Ti2IrSi2 (space group C2/m) by r²SCAN+rVV10 → electronic density of states near the Fermi level (within about 0.4 eV) 0.584 states/eV per atom
FePdAl2 (space group P4/mmm), Zn substituting for Al, 1 in 16 by r²SCAN (remark: doubtful: the average over energy may be far from the value at the Fermi level itself, and can even change the other way) → electronic density of states near the Fermi level (within about 0.4 eV) 0.359 states/eV per atom
MgLa3Bi5 (space group P63/mcm), Ge substituting for Bi (8-fold site), 1 in 20 by PBEsol → electronic density of states near the Fermi level (within about 0.4 eV) 0.579 states/eV per atom
tetragonal Ba₂Bi₅Ga (space group I4mm), V_Ba×, 32-atom host supercell by LDA → electronic density of states near the Fermi level (within about 0.4 eV) 0.522 states/eV per atom
triclinic Sc₃Si₅ (space group P1), Hᵢ×, 32-atom host supercell by PBEsol → electronic density of states near the Fermi level (within about 0.4 eV) 0.281 states/eV per atom
tetragonal Si₂Ta₂Zr (space group P4/mbm) by r²SCAN → electronic density of states near the Fermi level (within about 0.4 eV) 0.288 states/eV per atom
tetragonal AuCa₂Ge₄Ni₃ (space group P-4m2), Au_Ni× (5-fold site), 30-atom host supercell by HSE06 → electronic density of states near the Fermi level (within about 0.4 eV) 0.355 states/eV per atom
monoclinic ordered Zn₀.₅Cd₀.₅WSe₄ (space group P2) by PBEsol → electronic density of states near the Fermi level (within about 0.4 eV) 0.425 states/eV per atom, mixing energy relative to ZnWSe₄ and CdWSe₄ in the Pnc2 structure 3.432 meV atom⁻¹
orthorhombic MoNi₂Si₃ (space group Pmc2₁) by PBEsol+SOC → electronic density of states near the Fermi level (within about 0.4 eV) 0.269 states/eV per atom
cubic Ni₅PdTe₈ (space group F-43m) by PBEsol → electronic density of states near the Fermi level (within about 0.4 eV) 0.592 states/eV per atom
cubic Cr₄ScTa (space group F-43m), Ti_Sc, sublattice concentration 1/4 by mBEEF → electronic density of states near the Fermi level (within about 0.4 eV) 0.626 states/eV per atom
rhombohedral IMo₃Se₃ (space group R-3) by OFR2 → electronic density of states near the Fermi level (within about 0.4 eV) 0.505 states/eV per atom